Calculated properties

TDMASn on bare Ni(111), coverage 1.20 per nm², intact
functional: r2SCAN+rVV10
minimum Sn-Ni distance between adsorbate Sn and surface Ni: 2.62 angstrom
minimum N-Ni distance between adsorbate N and surface Ni: 1.97 angstrom
largest change in d(Sn–N) from the free to the adsorbed molecule: 0.348 angstrom
largest change in d(C–H) from the free to the adsorbed molecule: 0.020 angstrom
largest change in d(C–N) from the free to the adsorbed molecule: -0.012 angstrom